First-principles data

[time-dependent r²SCAN] BaBe2S3 [Cmcm]: energy loss at the strongest EEL peak by time-dependent density functional theory = 23.2 eV
[time-dependent r²SCAN] rutile iridium oxide: energy loss at the strongest EEL peak by time-dependent density functional theory = 32.8 eV
[time-dependent r²SCAN] WRe8C [Pmn21]: energy loss at the strongest EEL peak by time-dependent density functional theory = 28.3 eV
[time-dependent r²SCAN] RhIr2 [C2/m]: energy loss at the strongest EEL peak by time-dependent density functional theory = 34.2 eV
[time-dependent r²SCAN] Ba2GaAl3S8 [Pm]: energy loss at the strongest EEL peak by time-dependent density functional theory = 20.5 eV
[time-dependent r²SCAN] Re6OsIr [P-3m1]: energy loss at the strongest EEL peak by time-dependent density functional theory = 29.3 eV
[time-dependent r²SCAN] Rh2Ir [Pnma]: energy loss at the strongest EEL peak by time-dependent density functional theory = 34.0 eV
[time-dependent r²SCAN] WReB4 [Pmmn]: energy loss at the strongest EEL peak by time-dependent density functional theory = 26.6 eV
[time-dependent r²SCAN] Os2IrB6 [Cmcm]: energy loss at the strongest EEL peak by time-dependent density functional theory = 27.9 eV
[time-dependent r²SCAN] LaAl2Si2 [P-3m1]: energy loss at the strongest EEL peak by time-dependent density functional theory = 15.0 eV
[time-dependent LDA] Li2LaAlS4 [I-42m]: energy loss at the strongest EEL peak by time-dependent density functional theory = 18.5 eV
[time-dependent r²SCAN] CoN [F-43m]: energy loss at the strongest EEL peak by time-dependent density functional theory = 24.1 eV